We ran a search for surface states (r2SCAN+rVV10) on tetragonal MgHgCd2Se4 (I-42m, No. 121) (remark: may differ on a face or cut of like energy) and found that its theoretical extension of empty surface states into the gap from the conduction band edge is 0.00 eV, its theoretical energy by which filled surface states extend into the bandgap is 0.02 eV and its theoretical combined extension of occupied and unoccupied surface states into the gap is 0.02 eV.
When Rb2Te5 (C2/m) (start: r²SCAN) is calculated with GW (G0W0@r2SCAN), the theoretical band gap is 0.95 eV.
We ran r²SCAN on CuNi3O6 (R3) and found that its formation energy from the elements is -0.96 eV per atom.
When monoclinic Sn5(BF4)F9 (P2_1/c, No. 14) is calculated with r2SCAN+rVV10, the bulk modulus is 20 GPa.
When orthorhombic Mn2Co3Si (Cmmm, No. 65) is calculated with r²SCAN, the crystal elongation from the Wulff construction is 1.01, the flatness of the crystal's equilibrium form is 1.09, the weighted surface energy γ̄ (Wulff shape) is 2.339 J m⁻², the E_f of a 5 nm nanoparticle is -0.127 eV per atom and the particle sphericity from the Wulff construction is 0.96.
Experimentally, MoSe2 (P63/mmc) has a band gap of 1.1 eV (2H, bulk, indirect). We ran G0W0@r2SCAN on 2H-MoSe2 and found that its theoretical Eg^QP (G₀W₀) is 1.29 eV.
We ran HSE06 on Hg2CdSeS2 (Cmc21) and found that its theoretical band gap is 0.83 eV.
We ran the study of doping limits (r2SCAN, against HSE06's band edges) on cubic Sr6PbO8 (Fm-3m, No. 225) and found that its n-type doping limit below the conduction band minimum is -0.13 eV and its p-type pinning level E_pin − E_VBM is 1.75 eV.
When the (010) surface of ZrNiGe2 (Pbam) (no spin) is calculated with r²SCAN, the surface energy per unit area is 1.40 J m⁻².
We ran r²SCAN on orthorhombic ordered Sc0.25Al0.75N(011) surface (Amm2, No. 38) (remark: may be polar) and found that its surface energy per unit area is 2.57 J m⁻².
We ran r2SCAN, against HSE06's band edges on a Mg interstitial defect in monoclinic Cu2CdGeSeS3 (Cm, No. 8) and found that its donor energy level below the bottom of the conduction band is 0.56 eV and its depth of the deepest CTL from the closest band edge is 0.56 eV.
When orthorhombic BaAu2Ga2 (Pnma, No. 62) is calculated with HSE06, the theoretical band gap is 0.00 eV.
When ScTi2Al5 (I4/mmm) is calculated with revTPSS, the formation energy from the elements is -0.44 eV per atom.
We ran r2SCAN+U on orthorhombic Li2CoSiO4 (Pmn2_1, No. 31) and found that its formation energy from the elements is -2.45 eV per atom.
When FeCo6Ga5 (P-3m1) is calculated with r²SCAN, the mass density is 9.06 g/cc, the energy above the lowest-energy combination of other phases is 11 meV/atom, the crystal binding energy relative to isolated atoms is 4.13 eV per atom and the density of states at the Fermi level is 0.24 per eV per atom.
We ran r²SCAN on Ni3Ir2 (I4/mmm) and found that its formation energy from the elements is 0.07 eV per atom.
When monoclinic ZnInGaO4 (P2_1/m, No. 11) is calculated with r2SCAN+rVV10, the bulk modulus is 175 GPa.
When an Al interstitial defect in monoclinic ordered Hf0.5Zr2.5N2 (C2/m, No. 12) is calculated with r²SCAN, the binding energy of a single interstitial Al atom is -2.87 eV, the single-Al insertion potential is -0.96 V, the relaxation volume of one Al interstitial is 18.7 Å3 and the change in total magnetic moment of the cell on adding one Al atom is 0.00 μB.
When monoclinic MgSb4Se7 (C2/m, No. 12) (start: r²SCAN) is calculated with GW (G0W0@r2SCAN), the theoretical band gap is 0.78 eV.
We ran r²SCAN on the (111) surface of BaLa2In2O7 (P42/mnm) and found that its surface energy per unit area is 1.06 J m⁻².
In the lab, AlB2 (P6/mmm) shows a formation enthalpy of -16 kcal/mol (298 K). We ran PBEsol on hexagonal AlB2 (P6/mmm, No. 191) and found that its formation energy from the elements is -0.07 eV per atom.
When monoclinic Ba16Cu31InO32(201) surface (C2/m, No. 12) is calculated with r²SCAN, the surface energy per unit area is 0.68 J m⁻².
When hexagonal Na3Ca3AlP4 (P6_3mc, No. 186) is calculated with evGW0, the theoretical band gap is 2.44 eV.
When orthorhombic Rb5DyO4 (Pbca, No. 61) is calculated with a learned potential, on slabs that it relaxed and DFT didn't, the mean surface energy γ of the equilibrium morphology (slabs relaxed by ML force field, not by DFT) is 0.40 J m⁻², the Wulff area fraction of the main facet family from slabs relaxed with a machine-learning potential but not with DFT is 68 %, the flatness of the Wulff construction from slabs optimized with a machine-learned interatomic potential and not with DFT is 1.13, the equilibrium crystal shape (ECS) elongation from MLFF-relaxed slabs without DFT relaxation is 1.01 and the ECS sphericity from MLFF-relaxed slabs without DFT relaxation is 0.916.